1. YPt2Al (P63/mmc), (11-20) surface, 10.8 Å film: r²SCAN DOS near E_F (about ±0.2 eV) 0.467 states/eV per atom
2. hexagonal Zr₄GeC₂S (P-6m2, #187): rMS-RPBEl DOS near E_F (about ±0.2 eV) 0.353 states/eV per atom
3. Hf₂CoNi₆, slab cut parallel to the (001) plane, ~12 Å thick, indexed on the ordered crystal's axes: WC DOS near E_F (about ±0.2 eV) 1.112 states/eV per atom, spin polarization ratio near the Fermi energy -25.15 %, maximum spin magnetic moment on a single atom 0.705 Bohr magnetons
4. monoclinic Sc₄FeTe (C2/c, #15), (001) surface plane, film thickness 5.1 Å: r2SCAN+rVV10 DOS near E_F (about ±0.2 eV) 1.065 states/eV per atom